DFT results

gaseous NI, name: nitrogen monoiodide; ωB97M-V//ωB97X-D3(BJ) (remark: spin-contaminated); E(cation, optimized) − E(cation, neutral geometry): -0.09 eV
crystalline InGaZnO4 (R3m) at a substitutional W doping level of 1.4×10²¹/cm³ (Zn-site fraction 11.1%), crystal with Ga and Zn in separate layers, periodic array of neutral dopants, at the undoped r2SCAN lattice, site symmetry m, no spin-orbit coupling; LAK on r2SCAN geometries (remark: not checked against measurements); mean energy of the second-lowest majority-spin W d level in the conduction band (above the valence band edge): 4.78 eV; bottom of the second-lowest majority-spin W d level in the conduction band (above the valence band edge): 4.70 eV; top of the second-lowest majority-spin W d level in the conduction band (above the valence band edge): 4.84 eV; filling of the second-lowest majority-spin W d level in the conduction band: 0.0 %; share on W of the second-lowest majority-spin W d level in the conduction band: 62 %
TiN(111) capped with a complete NH layer in place of the next N layer, reaction N-H* + MoO2Cl2 → N-MoOCl2(OH)*, 0.93 nm² cell, gas at 10 Pa; transition-state theory on rev-vdW-DF2//r2SCAN+rVV10 (remark: this method missed its lab check on sticking probabilities; crowded by its periodic images; the adsorbed molecule is an ion; the product can fall back, so it assumes a further step that takes 1 s); log10(r_net / s⁻¹) per site at 150 °C, competing reactions neglected: -1.9; log10(r_net / s⁻¹) per site at 250 °C, competing reactions neglected: -4.2; log10(r_net / s⁻¹) per site at 350 °C, competing reactions neglected: -5.7; log10(r_net / s⁻¹) per site at 450 °C, competing reactions neglected: -6.8
O vacancy holding one H in amorphous In-Zn oxide (In:Zn = 5:1), charge 0, with H bonded to In at 1.89 Å, In at 1.92 Å, and 2.37 Å from the nearest O; r²SCAN (remark: a learned potential made the glass); Bader charge of H: -0.44 e
isolated Cu adatom on 2 ML of pseudomorphic Ru on Rh(111); transition-state theory on RPBE with PBEsol's prefactor (remark: not checked against measurements; the added element's arrangement is assumed); site-to-site jump frequency per path along the easiest direction at 25 °C: 5.5e+10 s⁻¹
gaseous AlMe(iBu), name: isobutyl(methyl)aluminium; ωB97M-V//ωB97X-D3(BJ); aluminum 3p content of the orbital containing the added electron in the relaxed negative ion: 37 %; aluminum 3s content of the orbital containing the added electron in the relaxed negative ion: 32 %; carbon 2p content of the orbital containing the added electron in the relaxed negative ion: 11 %; hydrogen 1s content of the orbital containing the added electron in the relaxed negative ion: 6 %; carbon 2s content of the orbital containing the added electron in the relaxed negative ion: 4 %; proportion of the additional electron's orbital in the relaxed negative ion not described by the free atoms' occupied shells: 9 %
HCl adsorbed on the clean p(2×2) Si0.5Ge0.5(100) surface with buckled dimers, coverage 0.82 per nm², reacted: split into Cl (on Si) and H (on Ge), 1 Cl-H bond opened; HSE06-D3//r2SCAN+rVV10 (remark: the same calculation in r2SCAN+rVV10 missed its lab check; one random arrangement of the alloy; other products may be lower); ΔE_ads, reactive, from the gas phase (exothermic < 0): -2.39 eV
nonpolar orthorhombic Pbcn HfO2 co-doped with 3.12% Al on the cation sublattice and 1.56% F on the anion sublattice, stress-free, one quasi-random Hf31AlO63F cell; r2SCAN+rVV10; effective coordination number of Al: 5.7; mean bond length at Al sites: 1.931 Å; effective coordination number of Hf: 5.8; mean bond length at Hf sites: 2.079 Å; effective coordination number of O: 2.9; mean bond length at O sites: 2.072 Å